Computed values

Task: estimate the r2SCAN result for tetragonal TaMn2Ga5 [I4/mmm].
Answer: bulk elastic modulus 114 GPa

Q: What does r2SCAN give for orthorhombic Ti4TaB6 [Cmmm]?
A: The reflectance at 450 nm is 46 %, the reflectance at 550 nm is 50 %, the reflectance at 633 nm is 51 % and the reflectance at 650 nm is 52 %.

Q: What does r2SCAN give for monoclinic TbYO2(O2) [Cm]?
A: The formation energy is -3.24 eV per atom.

Task: estimate the r2SCAN result for Nd2CuGe2O8 [Cm].
Answer: CBM effective mass 21.00 m0

Task: estimate the r2SCAN result for tetragonal MgPtAl5 [P4/mmm].
Answer: ε2 at 0.5 eV excluding the intraband (Drude) term 43, ε2 at 0.75 eV excluding the intraband (Drude) term 67, ε2 at 1 eV excluding the intraband (Drude) term 57, ε2 at 1.25 eV excluding the intraband (Drude) term 59, ε2 at 1.5 eV excluding the intraband (Drude) term 42 and ε2 at 2 eV excluding the intraband (Drude) term 30

Task: estimate the r²SCAN+rVV10 result for stannite Ag2CdSnS4.
Answer: shear elastic modulus 12.9 GPa, elastic modulus 36.1 GPa, ν 0.40, D_calc 4.94 g/cm^3, K 61.0 GPa and universal elastic anisotropy index 1.2
When Ag2CdSnS4 (orthorhombic, Cmc21) is measured, the density is 4.9521 g/cm³ (X-ray density).

Task: estimate the r²SCAN+rVV10 result for monoclinic Ga2TeSeS [Cc].
Answer: K 29.5 GPa

Q: What does r2SCAN give for tetragonal Mg2RhAu [P4/mmm]?
A: The density of states at the Fermi level with spin-orbit coupling is 0.23 per eV per atom.

Q: What does r2SCAN give for orthorhombic Nb2NiSi2 [Immm]?
A: The unscreened free-carrier plasma energy ħω_p is 2.73 eV, the lowest principal unscreened plasma frequency is 2.42 eV, the lowest volume plasmon energy Ep is 20.49 eV, the solar absorptance of an opaque sample is 45 %, the daylight transmittance of a 10 nm film is 24 % and the hyperbolic window width is 0.00 eV.

Task: estimate the r²SCAN+rVV10 result for trigonal Rb3MgHg2Cl9 [P-3m1].
Answer: Bader partial charge averaged over Rb sites 0.89 e, Bader partial charge averaged over Mg sites 1.74 e, Bader partial charge averaged over Hg sites 0.98 e and Bader partial charge averaged over Cl sites -0.71 e

Task: estimate the r2SCAN result for cubic Sc2Rh6P [Fm-3m].
Answer: ε2 at 3 eV excluding the intraband (Drude) term 18 and ε2 at 5 eV excluding the intraband (Drude) term 7.7

Q: What does r2SCAN give for monoclinic La2IrSn2 [C2/m]?
A: The ε2 at 3 eV excluding the intraband (Drude) term is 13 and the ε2 at 5 eV excluding the intraband (Drude) term is 9.2.

Q: What does r2SCAN give for tetragonal Mn4CoAl5 [P4/mmm]?
A: The nearest-neighbour bond length d(Co–Al) is 2.44 angstrom and the nearest-neighbour bond length d(Mn–Al) is 2.65 angstrom.

Task: estimate the r2SCAN result for triclinic C24H38Cu4I6N4O4 [P-1].
Answer: electronic band gap at the r2SCAN level without SOC 1.60 eV

Q: What does r2SCAN give for tetragonal Y2Ru5InSi2 [P4/mbm]?
A: The Y 4d contribution to N(EF) in states per eV per Y atom is 0.26, the Ru 4d contribution to N(EF) in states per eV per Ru atom is 0.77, the In 5s contribution to N(EF) in states per eV per In atom is 0.012, the In 5p contribution to N(EF) in states per eV per In atom is 0.22 and the Si 3p contribution to N(EF) in states per eV per Si atom is 0.12.

Task: estimate the HSE06 result for orthorhombic NaLiWS4 [Cmcm].
Answer: calculated minimum direct band gap 2.64 eV, calculated band gap in the presence of spin-orbit coupling 2.38 eV and calculated direct band gap with SOC 2.63 eV